First-principles data

C1 Na1 O5 Pu1 [P63/mmc] / DFT-r2SCAN / sizes of spin moments (with spin-orbit coupling, Pu): 2.32 μB
H6 Li1 N3 Sn1 [P21/c] / r2SCAN+rVV10 / gap slope with pressure: -49.1 meV/GPa / calculated gap slope with log volume: 0.61 eV / calculated least direct gap slope with log volume: 1.02 eV / hydrostatic bulk modulus: 12.5 GPa
Ca5 Sn1 Zn4 [P4/mmm] / DFT-r2SCAN / nearest neighbours (Ca–Zn): 3.13 Å / nearest neighbours (Ca–Sn): 3.32 Å
Dy1 P3 Zn3 [P63/mmc] / DFT-r2SCAN / volume: 19.3 Å³/atom
O3 Ru1 Sr1 [R-3c] / DFT-r2SCAN / colour CIELAB (L*): 48 / colour CIELAB (a*): 8 / colour CIELAB (b*): -11 / colour CIELAB (C*): 13
Co4 Fe1 Ga3 [R-3m] / DFT-r2SCAN / formation energy: -0.20 eV/atom
Be8 Mo3 Os1 [P3m1] / DFT-r2SCAN / interband ε2 (0.5 eV): 68 / interband ε2 (0.75 eV): 56 / interband ε2 (1 eV): 42 / interband ε2 (1.25 eV): 39 / interband ε2 (1.5 eV): 27 / interband ε2 (2 eV): 27
As4 Ba2 Ir3 [Fmmm] / DFT-r2SCAN / elastic constant (C44): 11.0 GPa / elastic constant (C55): 23.9 GPa / elastic constant (C66): 30.4 GPa